DFT results

When single-layer AgScP<sub>2</sub>S<sub>6</sub> with the CuInP<sub>2</sub>S<sub>6</sub> structure (upward dipole, relaxed starting from a polar structure) is calculated with r2SCAN (remark: not checked against measurements; it has no polar well), the unit-cell parameter is 6.193 Å, the out-of-plane distance Δz between the two surface atomic planes is 3.33 Å and the voltage of the top-side vacuum with respect to the bottom-side vacuum is 0.000 V. We ran HSE06 ΔSCF on an In atom (bonded to 5 O at 2.13 to 2.23 Å; 4.7 Å from the defect's centre; 6.1 Å into the amorphous In2O3 from the other interface) at N on O's site with added H (charge +6; 4.6 Å into the amorphous In2O3 from the interface) in a stack of amorphous HfO2 on amorphous In2O3 (remark: atoms' shifts narrowly missed their lab check; one small model of the interface; includes a wider rearrangement of the stack; an unsure alignment; atoms move off their sites) and found that its In 3d BE shift vs. the same atom without the defect is 0.89 eV. When an O atom (bonded to 3 In and 1 Ga; 3.08 Å from the defect) at interstitial H (charge -1; as H on metal; nearest metals In at 1.8 Å, Ga at 2.3 Å, Ga at 2.5 Å, In at 3.0 Å and In at 3.1 Å) in In-Ga-O in the amorphous phase (In:Ga at. ratio 1:2) is calculated with LAK on r2SCAN geometries (remark: such values missed their lab check; a learned potential made the glass; usually not the lowest form at this charge), the ¹⁷O quadrupolar coupling constant C_Q is 1.15 MHz. When substitutional Al on the Ge site adjacent to substitutional F on the O site in alpha-quartz germanium(IV) oxide (charge +1, spin 1/2, about C1 symmetry, nucleus: Ge with 4 O at 1.73 to 1.75 Å, 4.03 Å from the atom with the most spin) is calculated with HSE06 (remark: HSE06, which gave the structure, may spread the hole too far; the isotropic part lacks core polarization), the ⁷³Ge isotropic HF parameter a is 2.76 MHz and the ⁷³Ge axial hyperfine parameter b (defined by A∥ = a + 2b) is -0.09 MHz. When an In atom (bonded to 5 O; 3.71 Å from the defect) at interstitial H (charge -1; as H on metal; nearest metals In at 1.9 Å, In at 1.9 Å, Ga at 2.3 Å, In at 3.2 Å and Ga at 3.3 Å) in amorphous In-Ga oxide (In:Ga = 2:1) is calculated with LAK on r2SCAN geometries (remark: such values missed their lab check, which had only other elements; a learned potential made the glass; usually not the lowest form at this charge), the C_Q(¹¹⁵In) is -148 MHz. We ran rev-vdW-DF2 on Al(C2H5)2Cp adsorbed on Al/Ru-terminated RuAl(110) (remark: this method missed its lab check; an adsorbate's ring lies on the surface, and has nearly left its metal) and found that its formation energy (against Al(C2H5)2Cp(g)) is -3.23 eV and its formation energy with Al(s), CH<sub>4</sub>(g) and H<sub>2</sub>(g) as reference states is 5.40 eV. We ran PBEsol (partly with r2SCAN force constants) + T-matrix and Boltzmann transport on a Mo interstitial defect in cubic boron nitride (1 × 10²⁰ neutral defects per cubic centimeter) (remark: the same calculation in r2SCAN missed its lab check; from a small supercell, whose images affect the defect strongly) and found that its mean phonon scattering rate at 3 THz due solely to defect-induced IFC changes is 7.7 ns⁻¹, its mean phonon scattering rate at 4 THz due solely to defect-induced IFC changes is 44 ns⁻¹, its mean phonon scattering rate at 6 THz due solely to defect-induced IFC changes is 420 ns⁻¹, its mean phonon scattering rate at 8 THz due solely to defect-induced IFC changes is 300 ns⁻¹, its mean phonon scattering rate at 12 THz due solely to defect-induced IFC changes is 280 ns⁻¹ and its mean phonon scattering rate at 16 THz due solely to defect-induced IFC changes is 270 ns⁻¹. When the aqueous oxidation of the Si-Ge bond of SiF3-Ge(SiH3)3 (a cluster model of SiGe) by peracetic acid (3 further explicit waters, etchant at 1 mol/L, an alternative to the lowest path found, multistep oxidation) is calculated with r2SCAN-D4/SMD//B3LYP-D4 (remark: this method missed its lab check; ωB97M-V's barriers for Ge and SiGe are far above those from measured etch rates), the Δ‡G at 25 °C (greatest increase from the reactants or any preceding local minimum) is 25.4 kJ mol⁻¹. We ran PBE0-D3(BJ)/SMD//B3LYP-D4 on aqueous-phase Mo–O bond scission via O-attack of NH<sub>2</sub>OH on the MoO<sub>3</sub> model cluster MoO<sub>2</sub>(OH)-OMoO<sub>2</sub>OH (3 additional explicit water molecules, 1 M etchant, pathway in which the metal first binds the incoming group) (remark: this method missed its lab check; the metal has fewer neighbors than in many solids, so may react far more easily than its film; the metal may hold too few waters; ωB97M-V's barriers on metals are below measured ones; forms with a further bridge, which can be much lower, were left out) and found that its Δ‡G at 25 °C (greatest increase from the reactants or any preceding local minimum) is 34.2 kJ mol⁻¹ and its base-10 logarithm of the per-bond Eyring rate in s⁻¹ at 25 °C and an etchant concentration of 1 mol L⁻¹ is 6.8. We ran PBEsol on the band of the Si-C stretch of CH2 bonded to C and Si (mixed with the skeletal bend at Si bonded to C, two Cl and O; symmetric Si-O stretch of O bonded to two Si; one mode per cell) at the reacting site after the step O-H* + Si(nPr)Cl3 → O-Si(nPr)Cl2* + HCl on amorphous SiO<sub>2</sub> surface model (OH coverage = 4.1 nm⁻²) (cell area 1.5 nm²) (remark: one small patch, and a learned potential made the glass; the product may have lower forms) and found that its d<sub>avg</sub> of the bonds involved in the stretching mode is 1.844 Å. We ran r2SCAN on copper on the titanium sublattice at the γ<sub>us</sub> configuration for (10-10) slip by 1/3[-12-10] in Ti (titanium) (No. 194) (remark: this method probably overstates the magnetism) and found that its nearest-neighbour distance of Cu at the site closest to the fault plane is 2.584 Å and its shortest interatomic distance to Cu at a site far from the fault is 2.81 Å. We ran r2SCAN-D4//ωB97X-D3(BJ) on the gas-phase protolysis TaCl5 + CH3CH2OH → Ta(CH3CH2O)Cl4 + HCl (remark: the same calculation in ωB97M-V missed its lab check on activation energies) and found that its H(TS) − H(separated reactants) at 298 K on the singlet (S = 0) surface is -24.6 kJ mol⁻¹. We ran ωB97M-V/SMD//B3LYP-D4 on the reaction of H<sub>3</sub>O⁺(aq) with the GeO model cluster Ge(OH)-OGeOH that hydrolyzes the Ge–O bond (1 M etchant, 3 more waters treated explicitly, associative channel) (remark: this method missed its lab check) and found that its Δ‡G at 25 °C (greatest increase from the reactants or any preceding local minimum) is 29.4 kJ mol⁻¹, its base-10 logarithm of the per-bond Eyring rate in s⁻¹ at 25 °C and an etchant concentration of 1 mol L⁻¹ is 7.6 and its log_10 of the second-order transition-state theory rate constant per bond in M⁻¹ s⁻¹ (25 °C, dilute limit) is 7.6. When substitutional Pd on the Mg site in MgO (magnesium monoxide) (No. 225) (charge +1, spin 1/2, about D4h symmetry, nucleus: Mg with 6 O at 2.07 to 2.15 Å, 3.01 Å from the atom with the most spin, mean of 8 alike) is calculated with HSE06, the e²qQ/h for ²⁵Mg is 1.85 MHz, the quadrupolar asymmetry parameter η<sub>Q</sub> is 0.55 and the net spin within the atom's Voronoi cell is -0.002 electrons. We ran r2SCAN+rVV10 on the reaction Si-C + HCl → Si-Cl + H-C of one molecule with one Si-C bond in hydrogenated a-SiC containing 42 atom % H (Si$_{40}$C$_{44}$H$_{60}$ supercell) (one 1.89 Å Si–C bond selected for low product energy, attacked Si with 4 C neighbours, leaving C with 1 H and 3 Si neighbours at 84°, 113° and 116° to the bond) (remark: barely checked against measurements; the glass is a bond-switching model; probably about 0.2 eV too low, to judge by coupled cluster on molecules) and found that its E<sub>TS</sub> (vs. free gas + empty glass) is 1.53 eV and its reaction barrier measured from the molecule's most stable state beside the bond is 1.48 eV. When the reaction AsH2C(CH3)3(g) + CH3* → AsHC(CH3)3* + CH4(g) (exchange with a surface group; the molecule's H atom bonds to the surface group's C atom, and the rest of the molecule stays on the surface) at a surface Al atom on otherwise adsorbate-free AlSb(110) surface (neighbouring Sb atom carrying H, lateral cell area 1.61 nm²) is calculated with transition-state theory on r2SCAN+rVV10 (remark: not checked against measurements), the log10 of the rate coefficient in s⁻¹ for crossing the barrier out of the adsorbed state at 400 °C is 3.7, the log10 of the rate coefficient in s⁻¹ for crossing the barrier out of the adsorbed state at 550 °C is 5.3 and the log10 of the rate coefficient in s⁻¹ for crossing the barrier out of the adsorbed state at 700 °C is 6.4.